DFT results

Si:Al ([Al] = 4×10¹³ cm⁻³, strain ε = +0.6%) was studied in effective-mass theory with HSE06 parameters, where its RMS radius equals 2.64 nm. Within effective-mass theory with HSE06 parameters, GaP:Mg ([Mg] = 1×10¹⁴ cm⁻³, ε = +0.6%) is found to have an RMS radius of 2.55 nm.